Simulation summary

compound; case; method; remark; result
WZ Al₀.₆₇Sc₀.₃₃N(0001) between (0001)-oriented zirconium plates with no voltage across them; 8 cation planes thick, ordered alloy with zigzag chains of the rarer cation, hcp Zr strained to fit the film, single domain, planes counted from the interface that the polarization points away from; r²SCAN+rVV10; "not checked against measurements; an interface reacted"; "mean cation Bader charge in cation plane 7 1.97 e; mean cation Bader charge in cation plane 8 1.06 e"
m-HfO₂; Hᵢ–Oᵢ, charge 0, spin 1/2, about C1 symmetry, nucleus: O with 1 O at 2.02 Å, 3 Hf at 2.18 to 2.19 Å and 1 H at 2.28 Å, with the most spin; HSE; this charge is never the stable one; "isotropic ¹⁷O hyperfine coupling a -47.8 MHz; axial ¹⁷O hyperfine coupling b (A∥ = a + 2b) -112 MHz; quadrupole coupling eQVzz/h of ¹⁷O -10.1 MHz; field-gradient asymmetry η 0.19; net spin on the atom (in its Voronoi cell) 0.678 electrons; net s spin on the atom (in its PAW sphere) 0.011 electrons"
O interstitial in an amorphous In-Zn mixed oxide (In:Zn = 1:2 by moles of metal); at a site where it rests at charge 0 as a peroxide ion, with O bonded to Zn at 2.00 Å, Zn at 2.07 Å, In at 2.24 Å, and O bonded to In at 2.19 Å, In at 2.51 Å; HSE; "a learned potential made the glass; not checked against measurements, and a related check on crystals missed; a single hole may be bound too weakly; one site in one model; a lower form of another sort isn't counted"; effective correlation energy U -1.48 eV
Y + I system (two neutral atoms in free space); lowest-lying state found, measured from the free-atom dissociation limit; scalar-relativistic ωB97M-V; not checked against measurements; "interaction energy (0.35 Å apart) 8160.4 eV; interaction energy (0.4 Å apart) 5597.0 eV; interaction energy (0.45 Å apart) 3999.1 eV; interaction energy (0.5 Å apart) 2969.0 eV; interaction energy (0.6 Å apart) 1726.5 eV; interaction energy (0.7 Å apart) 1022.9 eV"